Computed values

Within vdW-DF2, MnIr2Al (Fm-3m, no. 225) (constrained to the MnCo2Al lattice) is found to have a magnetization M of 1.00 μB/atom.
cesium hexafluoroiodate(V) (CsIF6) (R-3, no. 148) (under biaxial strain of -1% in the (10-10) plane) was studied in PBEsol (remark: without LO-TO splitting), where its ω_max(Γ) equals 557 cm^-1.
Within SCAN+rVV10, Heusler FeCo2Ga (uniaxial [111] strain of +1.5%) is found to have an electronic DOS in a window of about ±0.2 eV centered on the Fermi energy of 0.337 states/eV per atom, a Fermi velocity averaged over the Fermi surface of 5.390 10⁵ m/s, a spin polarisation near the Fermi level of 15.35 %, a maximum local spin moment of 2.885 Bohr magnetons, a ΔE vs. the undeformed cell of 2.709 meV per atom and a uniaxial normal stress (compression negative) of 5.183 GPa.
Within r2SCAN, ordered Si0.5Ge0.5 (P3m1, no. 156) (pressure: 4.5 GPa) is found to have a lowest optical phonon frequency at Γ (imaginary shown as negative) of 60.80 cm^-1.
Within HSE06, Ba2SiF8 (C2/m) is found to have an electron effective mass m* of 0.58 mₑ.
Within RPA@r2SCAN, Ti2NiB2 (Cmmm, no. 65) is found to have a formation energy of -0.76 eV atom⁻¹.
Within LDA, Sc2ZrCu3 (P4/mmm, no. 123) is found to have an electronic DOS in a window of about ±0.2 eV centered on the Fermi energy of 0.923 states/eV per atom.
ordered Mg0.875Zn0.125O (Cmmm, no. 65) was studied in PET-OMAD-S (machine-learned potential), where its average volume per atom equals 9.4 A^3/atom.
Ta3In (P4/mmm, no. 123) (under biaxial strain of +2.4% in the (100) plane) was studied in r2SCAN, where its electronic DOS in a window of about ±0.2 eV centered on the Fermi energy equals 0.551 states/eV per atom, its Fermi velocity averaged over the Fermi surface equals 3.874 10⁵ m/s, its ΔE vs. the undeformed cell equals 14.71 meV per atom and its avg. in-plane stress (+ = tension) equals 5.184 GPa.
Within SCAN, Mn2OsSn (F-43m, no. 216) is found to have an electronic DOS in a window of about ±0.2 eV centered on the Fermi energy of 0.385 states/eV per atom, a Fermi velocity averaged over the Fermi surface of 3.971 10⁵ m/s, a spin polarisation near the Fermi level of 12.54 % and a maximum local spin moment of 3.983 Bohr magnetons.
Within MS-PBEl, PdPtS2 (Pmmm, no. 47) is found to have an average volume per atom of 18.8 A^3/atom.
CrAgTe4 (P2/m, no. 10) was studied in PET-OMat-S (machine-learned potential) (remark: not the ground state; without LO-TO splitting), where its ω_max(Γ) equals 228 cm^-1.